formula; symmetry; functional; result
Zr3Co2In2; Cmmm, #65; r2SCAN; "electrons per atom (filled shells, In 5p) 2.3; band centre from the Fermi level (filled shells, In 5p) -2.73 eV"
Cu2ZnGeTe4; I-4, #82; r²SCAN+rVV10; "electrons per atom (filled shells, Cu 3d) 9.8; band centre from the Fermi level (filled shells, Cu 3d) -2.59 eV; electrons per atom (filled shells, Zn 3d) 10; band centre from the Fermi level (filled shells, Zn 3d) -7.62 eV; electrons per atom (filled shells, Ge 4s) 1.5; band centre from the Fermi level (filled shells, Ge 4s) -9.82 eV"
ZrNi2Sn2; P4/nmm, #129; r2SCAN; "electrons per atom (filled shells, Sn 5p) 3.0; band centre from the Fermi level (filled shells, Sn 5p) -3.68 eV"
La2Au4InGe3; P-4m2, #115; r2SCAN; "electrons per atom (filled shells, Ge 4p) 3.0; band centre from the Fermi level (filled shells, Ge 4p) -3.42 eV"